First-principles data

r2SCAN predicts that VCr3Fe5 (Imm2) (remark: doubtful) has a DOS within ~0.4 eV of E_F of 0.793 states/eV per atom, a spin polarization P close to the Fermi level of 15.31 %, a maximum local spin moment of 2.726 μB and a VCr8–VFe8 mixing energy (I4/mmm endmembers as reference) of 140.4 meV per atom.
N12 predicts that Y3Ag3Al7Ge (Cm) (small pair separation) has a DOS within ~0.4 eV of E_F of 0.398 states/eV per atom.
SOGGA gives a neutral fluorine interstitial defect in GeBiTe3 (P-1) (cell size N_atoms = 30) a DOS within ~0.4 eV of E_F of 0.447 states/eV per atom.
BLYP gives Sc5Ni2Sn (Fmmm) a DOS within ~0.4 eV of E_F of 1.186 states/eV per atom.
HSE06 gives a neutral gold-on-silver antisite defect in Au5Ag2 (P-1) (cell size N_atoms = 28) a DOS within ~0.4 eV of E_F of 0.230 states/eV per atom.
HSE06 predicts that Fe4Pd2Pt3 (Fmm2) has a DOS within ~0.4 eV of E_F of 0.335 states/eV per atom and a spin polarization P close to the Fermi level of -34.36 %.
mBEEF gives silver incorporated on the palladium sublattice (next to 3 Ga, 4 Pd, 3 Sc and 1 Zr) in ScZrPd4Ga2 (P-6m2) (1-in-16 replacement) a DOS within ~0.4 eV of E_F of 0.529 states/eV per atom.
TPSS predicts that a neutral vanadium monovacancy in UV2 (Fd-3m) (cell size N_atoms = 24) (remark: doubtful: the average over energy may be far from the value at the Fermi level itself, and can even change the other way) has a DOS within ~0.4 eV of E_F of 1.841 states/eV per atom.
r2SCAN+rVV10 gives indium incorporated on the molybdenum sublattice in D019 MoIr3 (16.7% In-doped) a DOS within ~0.4 eV of E_F of 0.494 states/eV per atom.
r2SCAN gives Nb2VW9 (Immm) (remark: doubtful: the average over energy may be far from the value at the Fermi level itself, and can even change the other way) a DOS within ~0.4 eV of E_F of 0.415 states/eV per atom.
PBEsol gives Ti2CGe (R-3m) a DOS within ~0.4 eV of E_F of 0.515 states/eV per atom.
r2SCAN predicts that NbV2C (Cmcm) has a DOS within ~0.4 eV of E_F of 0.481 states/eV per atom.
vdW-DF-cx predicts that cobalt incorporated on the tantalum sublattice in hexagonal tantalum heminitride (P-31m) (1-in-18 replacement) has a DOS within ~0.4 eV of E_F of 0.452 states/eV per atom, a spin polarization P close to the Fermi level of -8.94 %, a total spin moment per cell of 1.364 μB and a maximum local spin moment of 1.050 μB.
HSE06 predicts that neutral interstitial gallium in Ti3GaC (Cmmm) (cell size N_atoms = 30) (remark: doubtful: the average over energy may be far from the value at the Fermi level itself, and can even change the other way) has a DOS within ~0.4 eV of E_F of 0.424 states/eV per atom.
PBEsol gives Ag2Ta2Se5S (Cm) a DOS within ~0.4 eV of E_F of 0.123 states/eV per atom and an AgTaS3–AgTaSe3 mixing energy (Cmcm endmembers as reference) of 7.189 meV per atom.
r2SCAN gives ZrCuSi (Pnma) a DOS within ~0.4 eV of E_F of 0.413 states/eV per atom.
HSE06+D3(BJ) gives phosphorus incorporated on the sulfur sublattice (next to 2 Ta and 1 W) in Ta3WS6Te2 (P1) (1-in-24 replacement) (remark: doubtful: the cells may differ in a second way, such as a distortion that only some of them made, so their differences needn't come from the stated change) a DOS within ~0.4 eV of E_F of 0.325 states/eV per atom.
PBEsol gives a neutral titanium monovacancy (next to 6 N) in TiMoCN (P-3m1) (cell size N_atoms = 32) a DOS within ~0.4 eV of E_F of 0.399 states/eV per atom.
LDA (VWN) gives Sc6P3Sb2Bi (C2/m) a DOS within ~0.4 eV of E_F of 0.316 states/eV per atom.
PBEsol gives Ca2BiAs (P4/mmm) a DOS within ~0.4 eV of E_F of 0.415 states/eV per atom.
OFR2 predicts that Y3SeS2 (P-3m1) has a DOS within ~0.4 eV of E_F of 0.489 states/eV per atom.
r2SCAN gives nickel incorporated on the cobalt sublattice (site 2 of 2) in Co6HfZr2Si6 (I4/mmm) (16.7% Ni-doped) a DOS within ~0.4 eV of E_F of 0.463 states/eV per atom, a spin polarization P close to the Fermi level of 0.03 %, a total spin moment per cell of 1.397 μB and a maximum local spin moment of 0.976 μB.
TM predicts that a neutral silicon-on-iridium antisite defect (site 1 of 3) in Ca2TaIr4Si3 (P-4m2) (cell size N_atoms = 30) has a DOS within ~0.4 eV of E_F of 0.518 states/eV per atom.
rev-vdW-DF2 gives Pd7Au (Fm-3m) a DOS within ~0.4 eV of E_F of 1.604 states/eV per atom.
AM05 predicts that aluminum incorporated on the indium sublattice (site 1 of 3) in In3NAsSb (Imm2) (1-in-15 replacement) has a DOS within ~0.4 eV of E_F of 0.211 states/eV per atom.
r2SCAN gives Ta4VPd (Amm2) a DOS within ~0.4 eV of E_F of 0.884 states/eV per atom and a V5Pd–Ta5Pd mixing energy (Cmmm endmembers as reference) of 9.401 meV per atom.
r2SCAN+rVV10 gives Ti2CoGa3 (P63/mmc) a DOS within ~0.4 eV of E_F of 0.515 states/eV per atom, a spin polarization P close to the Fermi level of 4.78 % and a maximum local spin moment of 0.983 μB.
PBEsol predicts that copper incorporated on the iron sublattice in Ba3Fe2InO9 (P-3m1) (1-in-4 replacement) has a DOS within ~0.4 eV of E_F of 0.333 states/eV per atom, a spin polarization P close to the Fermi level of -5.31 %, a total spin moment per cell of 9.403 μB and a maximum local spin moment of 2.367 μB.
HSE12s predicts that C15 TiCr2 has a DOS within ~0.4 eV of E_F of 0.428 states/eV per atom.
HSE06 gives a neutral hafnium-on-tantalum antisite defect (site 2 of 3) in HfTa5C6 (P-3m1) (cell size N_atoms = 48) a DOS within ~0.4 eV of E_F of 0.256 states/eV per atom.
PBEsol gives zinc incorporated on the palladium sublattice (site 2 of 5) in NbPd12Al3 (P4/mmm) (4.17% Zn-doped) a DOS within ~0.4 eV of E_F of 0.409 states/eV per atom.
r2SCAN gives iron incorporated on the ruthenium sublattice in RuSn2 (I4/mcm) (25% Fe-doped) a DOS within ~0.4 eV of E_F of 0.511 states/eV per atom, a spin polarization P close to the Fermi level of -14.33 %, a total spin moment per cell of 2.732 μB and a maximum local spin moment of 2.733 μB.